{"compound": "Ag5Ge", "space_group": "C2/m", "method": "HSE06", "volume [A^3/atom]": 17.7}
{"compound": "Li2SiTeO6", "space_group": "R3, No. 146", "method": "vdW-DF3-opt1", "volume [A^3/atom]": 9.9}
{"compound": "Mo2TiTaP4", "space_group": "Amm2, No. 38", "method": "AM05", "volume [A^3/atom]": 14.5}
{"compound": "In4PtIrSr2", "space_group": "Amm2, No. 38", "method": "PBEsol", "volume [A^3/atom]": 23.6}
{"compound": "Al4SiO8", "space_group": "C2/m", "method": "MACE-MPA-0 (machine-learned potential)", "volume [A^3/atom]": 9.8}
{"compound": "TaWS2Se2", "space_group": "P3m1", "system": "+1% biaxial strain in the (0001) plane", "method": "r2SCAN+D3(BJ)", "volume [A^3/atom]": 20.3}
{"compound": "TaNb2W2Mo", "space_group": "Cmmm", "method": "GAM", "volume [A^3/atom]": 16.9}
{"compound": "HgZn5O6", "space_group": "C2/m, No. 12", "method": "HSE06", "volume [A^3/atom]": 10.6}